Computed values

1. tungsten sulfide WS₂, freestanding sheet: PBEsol Γ-point frequency of the computational cell's topmost phonon branch 438.3 cm^-1